[r2SCAN+rVV10 on rescaled rev-vdW-DF2 geometries] Rh_Ru defect 4.3 Å beneath the Al-terminated (100) surface of RuAl (remark: the same calculation in rev-vdW-DF2 missed its lab check on pure metals): substitution energy of Rh for Ru relative to bulk Rh and bulk Ru = -1.10 eV
[ωB97M-V//ωB97X-D3(BJ)] gaseous AlH(NEtMe), name: (ethylmethylamido)hydridoaluminium: ΔE_relax (cation, neutral geometry → cation geometry) = -1.14 eV, E(anion//anion) − E(anion//neutral) = -0.44 eV
[DFT-r2SCAN] monoclinic HfO₂ (P2₁/c), Si replacing Hf adjacent to the O self-interstitial (Si_Hf–Oᵢ), charge 0, on the O site with 4 Hf at 2.14 to 2.25 Å, atom: O with 3 Hf at 2.03 to 2.07 Å and 1 O at 2.28 Å, 2.3 Å from the defect: O Bader charge q (ground state) = -1.26 e, change in O Bader charge relative to the perfect crystal = 0.09 e
[PBE0-D3(BJ)//ωB97X-D3(BJ)] gas-phase dissociative electron attachment e⁻ + PtMe3(OH) → PtMe3⁻ + OH (remark: not checked against measurements): 0 K thermochemical threshold energy = 1.13 eV
[r2SCAN+rVV10] bare Ru(0001), reaction Hf(NO3)4 → HfN4O12* (with its ring open) at a full inhibitor layer of bis(dimethylamino)dimethylsilane (bound by SiMe2(NMe2)2 → SiC6H17N2* + ½ H2; 1.9 per nm²), less one molecule per cell,, 1.57 nm² cell (remark: not checked against measurements; other bonds change too): reaction energy with the products still adsorbed, referenced to the separated reactants = -7.09 eV
[LAK on r2SCAN geometries] a-InGaZnO (In:Ga:Zn = 2:1:2), O atom (neighbours Zn at 1.95 Å (which has 4 O), Zn at 1.97 Å (5 O), Zn at 1.98 Å (3 O), In at 2.21 Å (4 O); 2.68 Å from the defect) at interstitial H (charge -1; as H on metal; nearest metals Zn at 1.6 Å, In at 2.0 Å, Zn at 2.8 Å, Zn at 3.5 Å and Zn at 3.6 Å) (remark: such values missed their lab check; a learned potential made the glass; usually not the lowest form at this charge): nuclear quadrupole coupling constant C_Q of ¹⁷O = 2.98 MHz, EFG asymmetry parameter η = 0.60
[HISS] O_i in a-InGaZnO₄ (quench rate 270 K/ps), at a site where it rests at charge 0 as a peroxide ion, with O bonded to In at 2.18 Å, In at 2.21 Å, and O bonded to In at 2.11 Å, Fermi level at the conduction band minimum, against ½O2 (remark: a learned potential made the glass; not checked against measurements, and a related check on crystals missed; one site in one model): defect formation energy E^f[X^q] for q = 0 = 0.78 eV, defect formation energy E^f[X^q] for q = -2 = -1.54 eV
[DFT-r2SCAN] cubic Cd1 Te1 (F-43m), 1/2[1-10](111) slip, on the shuffle plane, hole density nh = 10×10²⁰ /cm³ (free carriers): magnitude of the slip vector = 4.637 Å